Within r2SCAN+rVV10, the (101) Ba2As surface (I4/mmm) is found to have a workfunction of 2.5 eV.
Within DFT-r2SCAN, Ca2H2S3 (P-3m1) is found to have a ΔHf of -1.4 eV per atom.
Within DFT-r2SCAN, Ni2Np3B2N3 (I4/mmm) is found to have a magnetization M of 1.1 Bohr magnetons per atom.
the (111) Y2NiCu surface (Pm-3m) (NM calculation) was studied in DFT-r2SCAN, where its surface formation energy equals 1.3 J/m².
Mg2Cu3Si (P63/mmc) was studied in DFT-r2SCAN, where its calculated bandgap equals 0.0 eV.
Within B3LYP-D3(BJ), GeHMe(CF)(OMe), 250 °C is found to have a transition-state (TS) energy for the reaction on oxide of 0.44 eV and a reaction energy E_rxn on the oxide substrate of -0.29 eV.
La3CuO5 (R3m) was studied in DFT-r2SCAN, where its calculated bandgap equals 2.8 eV.
Within DFT-PBE, LuAsTe (Cmcm) is found to have a crystallographic density Dx of 7.08 g/cc, a formation energy with respect to competing phases of 58 meV per atom, a cohesion energy of 4.19 eV per atom and a Fermi-level density of states of 0.31 per eV per atom.
Zr3Mo7S18 (Cm) was studied in DFT-r2SCAN, where its calculated minimum vertical gap between the valence and conduction bands equals 0.43 eV.
Within VASP (PBEsol with hybrid band edges), GaSb with 40% AlSb, doped with 10^19.5 cm⁻³ Zn, grown at 700 °C with anion share 0.5 and 10^−3 bar of hydrogen, annealed at 350 °C is found to have a log10 of the hole concentration in cm⁻³ of 19.50, an acceptor level measured from the valence-band edge of 0.0198 eV, a log₁₀(solubility/cm⁻³) of 20.09 and a supersaturation in energy terms of -0.268 eV.
SbO(AsO4) (P212121) was studied in r2SCAN+rVV10, where its vertical energy spacing from the valence band edge to the next band below equals 0.00 eV, its minimum CB to CB+1 separation ΔE_min around the CBM equals 1.70 eV, its minimum splitting between the top two valence bands near the VBM equals 0.00 eV, its energy of the lowest opposite-spin conduction state above the conduction band minimum equals 0.00 eV and its splitting between the spin-up and spin-down valence band maxima equals 0.00 eV.
Ni2FeSe4 (C2/m) was studied in DFT-r2SCAN, where its crystallographic density Dx equals 6.50 g/cc, its formation energy with respect to competing phases equals 44 meV per atom, its cohesion energy equals 3.78 eV per atom and its Fermi-level density of states equals 0.44 per eV per atom.
Within DFT-r2SCAN, copper aluminum ditelluride (Pna21) is found to have a magnetization M of 0.0 Bohr magnetons per atom.
the (10-1) ZnAl2Rh2O7 surface (P-1) (different surface termination) was studied in DFT-r2SCAN, where its surface formation energy equals 1.4 J/m².
Within VASP (PBEsol with hybrid band edges), niobium-doped MoS2 containing 50 mol% WS2, with a dopant concentration of 10^19.5 cm⁻³, after growth in 10^−3.5 bar of hydrogen at 925 °C and anion share 0.95 followed by annealing at 425 °C (remark: hydrogen from H2 or its compound with the anion, whichever gives it the lower chemical potential) is found to have a log10 of the hole concentration in cm⁻³ of 18.29, a log₁₀(solubility/cm⁻³) of 20.45 and a supersaturation in energy terms of -0.584 eV.
Within VASP (PBEsol with hybrid band edges), beryllium-doped GaAs containing 40 mol% AlAs, with a dopant concentration of 10^19.9 cm⁻³, grown at 900 °C and anion share 0.7 is found to have a log10 of the hole concentration in cm⁻³ of 19.63 and a supersaturation in energy terms of -0.0720 eV.
Within DFT-PBE, Mo (Im-3m) is found to have a magnetization M of 0.0 Bohr magnetons per atom.
TiN: the TiN(001) surface with 1 Cl, 1 O and 1 Ti added, structure 81bd7a was studied in our DFT code (PBEsol), where its relative energy (starting structure = 0) equals -0.32 eV.
gold monoselenide (C2/m) was studied in r2SCAN+D4, where its calculated minimum vertical gap between the valence and conduction bands equals 1.03 eV.
Within DFT-PBE, L10 PtZn (P4/mmm) is found to have a crystallographic density Dx of 14.82 g/cc, a formation energy with respect to competing phases of -116 meV per atom, a cohesion energy of 3.88 eV per atom and a Fermi-level density of states of 0.23 per eV per atom.
potassium metasilicate (Cmcm) was studied in DFT-HSE06, where its calculated minimum vertical gap between the valence and conduction bands equals 5.68 eV.
Si-face 3C-SiC(111) terminated with 2/3 Br and 1/3 NC was studied in VASP (PBE), where its grafting energy equals 0.119 eV per site, its ionization potential equals 7.62 eV and its electron affinity equals 6.27 eV.
Within r2SCAN+rVV10, RbYZnTe3 (Cmcm) is found to have a crystallographic density Dx of 5.10 g/cc, a formation energy with respect to competing phases of -2 meV per atom and a cohesion energy of 3.68 eV per atom.
Within vdW-DF-cx, cesium stannate (Cmcm) is found to have a calculated bandgap of 2.7 eV.